r²SCAN with HSE06's shift predicts that non-crystalline (In2O3)0.331(SnO2)0.621(Ga2O3)0.048 (remark: a learned potential made the glass) has a refractive index at 633 nm of 2.107.

r²SCAN with HSE06's shift predicts that non-crystalline Ge39As26Se35 (remark: a learned potential made the glass; this method failed a lab check: Tauc gap, between like materials) has a calculated Tauc gap of 0.772 eV.

DFT (r2SCAN) gives amorphous Hf66Si18Sr16 oxynitride with 32% N (remark: a learned potential made the glass) a static dielectric constant of 16.9.

r²SCAN with HSE06's shift gives amorphous As24Se40S36 (remark: a learned potential made the glass) a refractive index at 1550 nm of 2.488.